Simulation summary

Formula & System & Method & Remark & Result \\
\hline
an O vacancy near the interface of amorphous La2O3 on amorphous HfO2 & 3.5 Å into the amorphous La2O3 from interface 1, at a site bonded to 4 La & r²SCAN & one site in one model; a metastable level in HSE06; the glass itself may hold the carrier; a lower electronic state wasn't relaxed; includes a wider rearrangement of the stack; not converged with the cell's size; the same calculation in HSE06 missed its lab check & trap energy ET − EV for the +1/0 transition, with respect to the a-La₂O₃ valence band 3.70 eV \\
near-interface oxygen vacancy in a-La₂O₃/a-SiO₂ & mixed La/Si coordination (2 La, 1 Si), 0.3 Å inside a-SiO₂ from interface 1 & HSE & one site in one model; a metastable level; not converged with the cell's size; this method missed its lab check & trap energy ET − EV for the +2/+1 transition, with respect to the a-La₂O₃ valence band 2.77 eV; depth of the (+2/+1) defect level below the conduction band edge of amorphous La₂O₃ 1.95 eV; trap energy ET − EV for the +2/+1 transition, with respect to the a-SiO₂ valence band 4.82 eV; depth of the (+2/+1) defect level below the conduction band edge of amorphous SiO₂ 2.66 eV \\